Calculated properties

MoVSeTe3 [C2/m, #12]; r2SCAN+rVV10; density of electronic states g(E) within roughly 0.4 eV on either side of the Fermi level: 0.570 states/eV per atom
Au2ZnGa2 [P63/mmc], Cu substituting for Au, 1 in 12; DFT (r2SCAN); density of electronic states g(E) within roughly 0.4 eV on either side of the Fermi level: 0.346 states/eV per atom
MnFe2Al [Fm-3m, #225], Zn on the Mn site, on 1 of 8 sublattice sites; DFT (r2SCAN) (remark: not the ground state); density of electronic states g(E) within roughly 0.4 eV on either side of the Fermi level: 0.930 states/eV per atom; largest atomic spin magnetic moment: 2.841 μ_B
CaYS2 [R-3m, #166], Pb on the Ca site, on 1 of 7 sublattice sites; TM; density of electronic states g(E) within roughly 0.4 eV on either side of the Fermi level: 0.367 states/eV per atom